Computed values

compound; symmetry; functional; result
Ag6BiF12; P-1; r2SCAN; "average phonon frequency of the Ag atoms 109 1/cm; average phonon frequency of the Bi atoms 106 1/cm; average phonon frequency of the F atoms 216 1/cm"
Gd2CaO4; Pnma, no. 62; r2SCAN; "average phonon frequency of the Ca atoms 187 1/cm; average phonon frequency of the Gd atoms 141 1/cm; average phonon frequency of the O atoms 360 1/cm"
Co2Na3SbO6; C2/m, no. 12; r2SCAN+U; "average phonon frequency of the Na atoms 223 1/cm; average phonon frequency of the Co atoms 207 1/cm; average phonon frequency of the Sb atoms 235 1/cm; average phonon frequency of the O atoms 424 1/cm"
WGe2; Pnma, no. 62; r2SCAN; "average phonon frequency of the W atoms 160 1/cm; average phonon frequency of the Ge atoms 203 1/cm"